Simulation summary

formula & case & theory & remark & H binding energy (positive if bound) relative to interstitial H 7.3 Å into In₀.₅Ga₀.₅As, Fermi level at the In₀.₅Ga₀.₅As VBM [eV] & hydrogen binding energy (> 0 if bound) relative to the interstitial 7.3 Å within In₀.₅Ga₀.₅As, E_F at mid-gap of In₀.₅Ga₀.₅As [eV] & binding energy (positive if bound) relative to interstitial H 7.3 Å into the In₀.₅Ga₀.₅As, Fermi level at the CBM of In₀.₅Ga₀.₅As [eV] \\
\hline
arsenic vacancy with an added hydrogen atom near the interface of Al₂O₃ deposited on cation-terminated In₀.₅Ga₀.₅As(001) & 4.9 Å below interface 1 on the In₀.₅Ga₀.₅As side, top Al₂O₃/cation-terminated In₀.₅Ga₀.₅As(001) interface & HSE06 & one site in one model; includes a wider rearrangement of the stack; not checked against measurements & 1.00 & 1.00 & 1.45 \\